Computed values

amorphous ternary oxide containing gallium and zinc in a mole ratio of 5 to 1, Ga atom (bonded to 5 O; 4.00 Å from the defect) at interstitial H (charge +1; as a hydroxyl; nearest metals Ga at 2.4 Å, Zn at 2.6 Å, Ga at 2.6 Å, Zn at 3.1 Å and Ga at 3.1 Å) | r²SCAN (remark: not checked against measurements; a learned potential made the glass; includes a lasting rearrangement of the glass; without the cell's charged background, about 0.2 eV higher per unit of positive charge; with the core hole its sign may differ) | initial-state Ga 1s binding-energy shift (relative to its element's mean in the defect-free film) 0.41 eV | initial-state Ga 1s binding-energy shift (relative to the same atom without the defect) 0.07 eV
amorphous ternary oxide containing indium and gallium in a mole ratio of 1 to 5, Ga atom (bonded to 5 O; 3.28 Å from the defect) at interstitial H (charge -1; as H on metal; nearest metals Ga at 1.5 Å, Ga at 2.3 Å, Ga at 2.9 Å, Ga at 3.3 Å and In at 3.4 Å) | r²SCAN (remark: not checked against measurements; a learned potential made the glass; usually not the lowest form at this charge; without the cell's charged background, about 0.2 eV higher per unit of positive charge; with the core hole its sign may differ) | initial-state Ga 1s binding-energy shift (relative to its element's mean in the defect-free film) -0.12 eV | initial-state Ga 1s binding-energy shift (relative to the same atom without the defect) 0.06 eV